First-principles data

Compound  Symmetry  Case  Theory  Remark  E_f [eV]
TiZrCN  R3m  neutral N-on-C antisite, 28-atom supercell, elemental reference states  PET-OMAD-S (machine-learned potential)  -  -2.00
dolomite-type BaB2TiO6  R-3  neutral O vacancy, 30-atom cell, from the pure elements  GGA-PBEsol  -  5.98
Mo₂S₃Se  P3̄m1  neutral Mo self-interstitial, 36-atom supercell, elemental reference states  MACE-MPA-0+D3(BJ) (machine-learned potential)  -  2.02
MnFe6Co  Amm2  neutral Co-on-Fe antisite (site 4 of 4), 32-atom cell, from the pure elements  GGA-PBEsol  -  0.15
CoFe  R3̄m  neutral Fe-on-Co antisite, in the iron-rich limit, using a cell of 32 atoms  MACE-MPA-0 (machine-learned potential)  -  0.25
LiBeAs  P4/nmm  neutral Li-site vacancy, 48-atom supercell, elemental reference states  DFT-LDA  doubtful: it includes the strain energy of another functional's geometry  1.82
InGaNAs  P3m1  neutral As-site vacancy, 36-atom supercell, elemental reference states  r²SCAN  -  2.33
TiSnS₄  P2/m  neutral S-on-Sn antisite, 24-atom supercell, elemental reference states  SevenNet-l3i5 (machine-learned potential)  doubtful: it includes the strain energy of another functional's geometry  2.57